First-principles data

Q: What does r2SCAN+rVV10//rev-vdW-DF2 give for the reaction Ti(CH3CH(CH3)O)2(NH)* → Ti(CH3CH(CH3)O)2N* + H* on N/Ti-terminated TiN(100) (remark: the same calculation in rev-vdW-DF2 missed its lab check)?
A: The activation barrier relative to the adsorbed reactant is 1.22 eV.

Q: What does transition-state theory with Eckart tunneling on ωB97M-V//ωB97X-D3(BJ) give for the protolytic elimination of HN(CH$_{3}$)$_{2}$ from SiH$_{3}$N(CH$_{3}$)$_{2}$ + HCl to form SiH$_{3}$Cl in the gas phase (remark: this method missed its lab check on rates; overstated, as the saddle lies below the reactants)?
A: The log10 rate constant (cm3 molecule-1 s-1, 100 °C, high-P limit) is -11.3, the log10 rate constant (cm3 molecule-1 s-1, 200 °C, high-P limit) is -11.8, the log10 rate constant (cm3 molecule-1 s-1, 300 °C, high-P limit) is -12.2 and the log10 rate constant (cm3 molecule-1 s-1, 400 °C, high-P limit) is -12.4.

Q: What does r2SCAN+rVV10 give for the etch step F2(g) → F (on a further Si and a further Ge) + F (on its neighbour Ge), with the surface's Si-Ge parted (the first reaction of F2 near the Ge-Ge back bond of (*Ge)2(*SiF)GeF) on Si$_{0.5}$Ge$_{0.5}$(100)(2×1) with one F per dimer atom (1.22 nm² cell) (remark: this method missed its lab check on barriers; another bond may react more easily; one random arrangement of the alloy)?
A: The barrier height measured from the adsorbed state is 0.05 eV, the transition-state energy relative to the separated reactants is -0.22 eV, the reverse activation energy is 4.84 eV and the effective barrier, defined as the largest rise from any state to a later state is 0.05 eV.

Q: What does transition-state theory on ωB97M-V//r2SCAN+rVV10 give for the reaction Ge-H* + SiH3Cl → Ge-Cl* + SiH4 on Ge(100)-(2×1) with two H per dimer, one on each dimer atom (1.28 nm² cell, gas at 10 Pa) (remark: r2SCAN+rVV10 missed its lab check on sticking probabilities; a lower path may exist)?
A: The log10 of the site-normalized net reaction rate in s⁻¹ at 150 °C, with competing channels neglected is -15.2, the log10 of the site-normalized net reaction rate in s⁻¹ at 250 °C, with competing channels neglected is -12.0, the log10 of the site-normalized net reaction rate in s⁻¹ at 350 °C, with competing channels neglected is -9.7 and the log10 of the site-normalized net reaction rate in s⁻¹ at 450 °C, with competing channels neglected is -8.1.

Task: estimate the DFT (r2SCAN) result for an In atom (bonded to 6 O; 2.79 Å from the defect) at interstitial H (charge +1; as a hydroxyl; nearest metals Zn at 2.4 Å, In at 2.5 Å, In at 2.8 Å, In at 3.0 Å and In at 3.1 Å) in amorphous phase of In-Ga-Zn-O with 5:1:3 cation stoichiometry (remark: such values missed their lab check, which had only other elements; a learned potential made the glass).
Answer: ¹¹⁵In NQCC (C_Q) 190 MHz and asymmetry parameter η of the electric field gradient tensor 0.21

Task: estimate the PBEsol on rescaled r2SCAN geometries result for a self-supporting film (orientation (10$\bar{1}$0), thickness 1.12 nm) of MoP (P$\bar{6}$m2) (8 atomic layers, unlike faces with the top one P-terminated, 300 K, current along [1-210]) (remark: not checked against measurements).
Answer: ballistic conductance normalised to width 8.12 G₀/nm, area-specific ballistic conductance G$_{bal}$/A 0.565 ×10¹⁵ S/m², ballistic conductance per unit area relative to bulk 0.900 and fraction of bulk conductivity at the same constant scattering time 0.516

Task: estimate the r2SCAN + SOC + Boltzmann transport with a constant mean free path result for TiIr (P4/mmm) (r2SCAN structure) (remark: the same calculation in r2SCAN missed its lab check; the lattice has imaginary phonons at 295 K in one or more functionals; the mean Hall coefficient's sign depends on the scattering that is assumed).
Answer: ordinary R$_{H}$ at 295 K (H ∥ a, low-field limit, negative if electron-like) 0.096 ×10⁻¹⁰ m³/C, ordinary weak-field Hall coefficient at 295 K with the field along the c axis (negative for electron-like carriers) -1.07 ×10⁻¹⁰ m³/C and low-field ordinary Hall constant at 295 K, averaged over field directions (positive if hole-like) -0.293 ×10⁻¹⁰ m³/C

Task: estimate the a mean-field microkinetic model on optB88-vdW//rev-vdW-DF2 (worse than guessing on published processes) result for thermal-mode ALD of MoSi$_{2}$, step 1 MoCl$_{5}$, step 2 SiH$_{4}$, step 3 H$_{2}$, on the Si-terminated tetragonal MoSi$_{2}$(112) growth surface (doses: 10 Pa for 2 s then 100 Pa for 10 s then 100 Pa for 10 s, with 5 s purges) (remark: this model missed its lab check; some by-products' volatility is assumed; saturation is unsure, as dense layers rebuild the surface; no growth of MoSi2, with solid MoCl2 favoured; that may be false, as this functional puts deposition too far uphill; not yet steady).
Answer: net growth per cycle (GPC) of Mo at 100 °C 0.00 atoms/nm² and net growth per cycle (GPC) of Si at 100 °C -0.013 atoms/nm²

Task: estimate the transition-state theory on rev-vdW-DF2//r2SCAN+rVV10 result for the reaction O-H* + HfCl4 → O-HfCl3* + HCl at a full inhibitor layer of butanethiol (bound by BuSH + OH* → C4H9S* + H2O; 3.3 per nm²) on amorphous HfO2 with 6.7 OH per nm² (1.19 nm² cell, gas at 10 Pa) (remark: not checked against measurements; from a constrained structure, not a true saddle; one patch of a glass that a learned potential made; with estimated vibrations).
Answer: log10 of the site-normalized net reaction rate in s⁻¹ at 150 °C, with competing channels neglected 4.1, log10 of the site-normalized net reaction rate in s⁻¹ at 250 °C, with competing channels neglected 3.8 and log10 of the site-normalized net reaction rate in s⁻¹ at 350 °C, with competing channels neglected 3.2

Q: What does DFT (r2SCAN) give for an O atom (bonded to 1 In, 1 Ga and 1 Zn; 3.54 Å from the defect) at an O vacancy holding one H (charge -1; as H on metal; the missing O was bonded to 2 In and 1 Ga; nearest metals Ga at 1.6 Å, In at 1.9 Å, In at 2.3 Å, In at 3.2 Å and Zn at 3.3 Å) in amorphous In-Ga-Zn oxide (In:Ga:Zn = 1:2:1) (remark: such values missed their lab check; a learned potential made the glass; metals trap two of the electrons, and in HSE06 such forms are almost never as stable as charge +1)?
A: The ¹⁷O quadrupolar coupling constant C_Q is 4.88 MHz and the asymmetry parameter η of the electric field gradient tensor is 0.44.

Q: What does RPBE ΔSCF on r2SCAN+rVV10 geometries give for a Ta atom (in Cl3Ta; bonded to 3 Cl, and to Si and 2 Ni of the surface) of reacted TaCl5 (split into Cl3Ta (on Ni and Si) and 2 × Cl (on Si)) on bare NiSi (010) substrate (Pnma axes, b < a, c) (coverage 0.89 per nm²) (remark: its lab check passed, but had no case like this; the thin slab distorts; the surface is metastable, as it has a lower form; its calibration, in a metal, may not carry over; other products may be lower; less sure for a transition metal in a compound)?
A: The tantalum 4f7/2 electron binding energy below the Fermi level after calibration against a single experimental peak is 24.14 eV.

Q: What does BEEF-vdW on rescaled rev-vdW-DF2 geometries give for the Ag_Co defect 3.0 Å beneath the Co/Si-terminated (100) surface of CoSi (remark: the same calculation in rev-vdW-DF2 missed its lab check on pure metals)?
A: The E$_{seg}$ (vs. equivalent site 4.3 Å deep, negative when this site is preferred) is -0.26 eV.

Task: estimate the HSE06 (relaxed in HSE06) result for an interstitial O$_{2}$ molecule in amorphous In-Ga-Zn oxide (In:Ga:Zn = 3:1:2) (at a site beside a void where it rests at charge 0 as a triplet O2 molecule, with O bonded to no metal, and O bonded to no metal) (remark: a learned potential made the glass; not checked against measurements, and a related check on crystals missed; one site in one model).
Answer: E$_{CBM}$ - E(0/2−) 0.06 eV, E$_{CBM}$ - E(0/−) 0.31 eV and E$_{CBM}$ - E(−/2−) -0.18 eV

Q: What does scalar-relativistic r2SCAN give for the Be–Pb pair (neutral atoms, isolated) (lowest electronic state found, relative to the separate atoms) (remark: not checked against measurements)?
A: The interaction energy at a separation of 0.45 Å is 757.7 eV, the interaction energy at a separation of 0.5 Å is 565.4 eV, the interaction energy at a separation of 0.6 Å is 335.2 eV and the interaction energy at a separation of 0.7 Å is 203.2 eV.

Task: estimate the r2SCAN+rVV10 result for the band of the up-and-down vibration of H bonded to three Ru (one mode per cell) at the reacting site after the step aniline → NHPh* + H* (aniline dissociates at a bond to H) on clean Ru(0001) (1.0 nm² cell) (remark: not checked against measurements; the product may have lower forms).
Answer: integrated IR absorption intensity per cell, polarised along the surface normal 0.3 km/mol

Task: estimate the DFT (r2SCAN) result for interstitial H near SiO$_{2}$ on Si-strained Si$_{0.5}$Ge$_{0.5}$(001) (8.4 Å into the Si0.5Ge0.5 from interface 1, bonded to 1 Ge + 1 Si at charge +1, bonded to 1 Si at charge -1) (remark: one site in one model; shallow levels aren't counted).
Answer: charge state with minimum formation energy at the Si$_{0.5}$Ge$_{0.5}$ VBM 1 e and stable defect charge state at E$_{F}$ = E$_{C}$ of Si$_{0.5}$Ge$_{0.5}$ -1 e

Q: What does harmonic transition-state theory on rev-vdW-DF2 give for the reaction Ni(CH2CHCH2)* → Ni* + CH2CHCH2* on Ni-terminated δ-Ni2Si(100) (axes b < a < c) (remark: this method missed its lab check on barriers; the saddle has no imaginary mode on a rigid slab)?
A: The lg(k$_{fwd}$/s⁻¹) at 200 °C is 10.0, the lg(k$_{fwd}$/s⁻¹) at 300 °C is 10.5, the lg(k$_{fwd}$/s⁻¹) at 400 °C is 10.9 and the log10 of the reverse rate constant in s⁻¹ at 300 °C, per site at unit coverages is 10.6.

Task: estimate the DD-RSH-CAM result for the Si$_\text{i}$ defect in zinc-blende AlP (remark: a lower state may be missing; a charge may not be stable; this method missed its lab check).
Answer: E(2+/+) - E$_{VBM}$ 1.53 eV, E$_{CBM}$ - E(2+/+) 0.96 eV, E(+/0) - E$_{VBM}$ 1.64 eV and E$_{CBM}$ - E(+/0) 0.85 eV

Q: What does B2GP-PLYP-D3(BJ)//ωB97X-D3(BJ) give for gaseous CF⁻ (triplet, anion of: carbon monofluoride) (remark: the singlet is spin-contaminated, so the true gap is probably about twice this)?
A: The ΔE(triplet → singlet) excluding zero-point energy is 0.37 eV.

Q: What does r2SCAN+rVV10 give for CH$_{3}$F/a-Al$_{2}$O$_{3}$ with 7.2 surface OH groups per nm² (coverage 0.90 per nm², intact) (remark: not checked against measurements; one small patch, and a learned potential made the glass; the surface is metastable, as it has a lower form)?
A: The electronic adsorption energy ΔE$_{ads}$, exothermic negative is -0.65 eV.

Q: What does PBE0-D3(BJ)//ωB97X-D3(BJ) give for the gas-phase dissociative electron attachment e⁻ + Si(CH2Ph)(OMe)3 → Si(OMe)3⁻ + CH2Ph (remark: not checked against measurements)?
A: The thermodynamic threshold energy at 0 K is 2.16 eV.

Q: What does r2SCAN+rVV10 give for the reaction 1/2 H2(g) → H(surface) on 4H-SiC(0001), with one H on each top Si atom, after adsorbing 12.2 H per nm² (0.98 nm² cell) (remark: this method missed its lab check on metals; a rebuilt layer, which a real surface needn't reach; on the hexagonally stacked one of this polytype's two terraces)?
A: The mean ΔE$_{rxn}$ from zero up to this coverage is 0.20 eV and the incremental reaction energy, averaged from 8.1 per nm² up to this coverage is 0.29 eV.

Task: estimate the transition-state theory on r2SCAN-D4//PBE0-D3(BJ) result for the gas-phase reaction Y(NEt2)3 + NH3 → Y(NH2)(NEt2)2 + HNEt2 (remark: not checked against measurements; the saddle lies below the separated products; the reactants first form a complex; the barrier from the reactants' complex may be much higher; at the collision or kT/h limit).
Answer: decadic logarithm of the rate per molecule (s⁻¹) at T = 400 °C with 100 Pa of the co-reactant 6.9

Task: estimate the HSE06 (partly with r2SCAN force constants) + T-matrix and Boltzmann transport result for Al on Si's site in β-Si3N4 (P63/m) (charge -1, no free-carrier scattering, 1e20 defects/cm³, averaged over directions) (remark: the same calculation in r2SCAN missed its lab check on dopants that give free carriers; this method makes the pure crystal's conductivity far too high).
Answer: κ$_{L}$ (300 K, defect mass perturbation only) 204 W/(m·K)

Task: estimate the PBE0-D3(BJ)//ωB97X-D3(BJ) result for the gas-phase abstraction Rh(EtCp)(chd) + H → Rh(cyclo[C(CHCH3)CHCHCHCH])(chd) + H2 (chd: 1,3-cyclohexadiene) (remark: the same calculation in ωB97M-V missed its lab check on activation energies).
Answer: enthalpy of the doublet transition state relative to the separated reactants at 298 K 1.4 kJ/mol

Q: What does DFT (r2SCAN) give for the Si$_\text{i}$ defect in CaSi$_{2}$ (R$\bar{3}$m) (remark: not checked against measurements)?
A: The defect formation energy (effective), E$_{f}$^eff, for the on-stoichiometry crystal at 300 °C is 2.41 eV.

Q: What does r2SCAN+rVV10 give for the etch step (*Si)3SiH + Br2(g) → (*Si)3SiBr + HBr(g) (Br2 replacing H) on Si(111) covered by 1 ML H (one per top Si atom) (1.15 nm² cell) (remark: this method missed its lab check on barriers; a lower path may exist; other bonds change too; the products lie above the transition state; the saddle covers only part of the step)?
A: The barrier height measured from the adsorbed state is 0.67 eV and the transition-state energy relative to the separated reactants is 0.35 eV.

Q: What does ωB97M-V//ωB97X-D3(BJ) give for the gas-phase dissociative electron attachment e⁻ + In(iPr)3 → In(iPr)2⁻ + iPr (remark: not checked against measurements)?
A: The thermodynamic threshold energy at 0 K is 0.86 eV.

Task: estimate the optB88-vdW//rev-vdW-DF2 result for CHOH adsorbed on Si-terminated ZrSi2(021) (axes c < a < b) (remark: the same calculation in rev-vdW-DF2 missed its lab check).
Answer: E$_{f}$ [CH$_{4}$(g)/H$_{2}$O(g)/H$_{2}$(g) reference] 1.27 eV

Task: estimate the CCSD(T)//ωB97X-D3(BJ) result for the gas-phase ion-pair formation e⁻ + AsH2(OEt) → AsH2⁻ + OEt⁺ (rearranged) + e⁻ (remark: not checked against measurements).
Answer: thermodynamic threshold energy at 0 K 7.97 eV

Q: What does r2SCAN+rVV10 give for the reaction Ru(tmm)(CO)3 → Ru(tmm)(CO)2* + CO (Ru(tmm)(CO)3 = tricarbonyl(trimethylenemethane)ruthenium) on Cu$_{2}$O(100) with 5.6 bridging OH/nm² (model of native copper oxide) (1.43 nm² cell) (remark: not checked against measurements)?
A: The final-state energy with products adsorbed, relative to reactants at infinite separation is -0.10 eV, the reaction energy from the separated reactants to the separated products is 0.53 eV and the gaseous product desorption energy is 0.63 eV.

Q: What does DFT (r2SCAN) give for the (H$_\text{i}$–O$_\text{i}$) defect complex in alpha-quartz SiO$_{2}$ (P3$_{2}$21) (charge +1, C1 symmetry, local vibrational mode: the highest of 3, mainly a stretch of O-H) (remark: rough, as the stretch pulls hard on its neighbours)?
A: The harmonic frequency shift on replacing the defect's hydrogen with deuterium is -844.6 1/cm, the harmonic H/D frequency ratio with the defect's H replaced by D is 1.367 and the harmonic ¹⁶O → ¹⁸O isotope shift for the defect O atom is -11.6 1/cm.